Simulation summary

formula & system & method & remark & result \\
\hline
amorphous Al2O3 surface bearing 7.2 OH groups per nm² & reaction [C2F3O2]* + Mo(CO)6 → [C2F3O2]Mo(CO)5* + CO at a full inhibitor layer of CF3COOH (bound by CF3COOH + OH* → C2O2F3* + H2O; 3.6 per nm²), simulation cell cross-section 1.11 nm² & optB88-vdW//r²SCAN+rVV10 & not checked against measurements; an unconfirmed saddle; one patch of a glass that a learned potential made; the slab has a lower form & apparent barrier (transition state vs. separated reactants) 0.74 eV; activation energy from the adsorbed state 1.53 eV \\
V_O in a TiN(001)/a-Al2O3/TiN(001) stack & 2.2 angstrom from the electrode's outer atomic plane at interface no. 1, bonding partners 3 Al and 1 Ti, 8.6×10¹³ per square centimetre & LAK & one site in one model; includes a wider rearrangement of the stack; only its sign was checked against measurements & shift in electron barrier height (positive if the EWF increases) 0.05 eV \\